Calculations on AlPt$_2$Y (space group R$\bar{3}$m) with r2SCAN yield a formation energy from the elements of -1.21 eV atom⁻¹.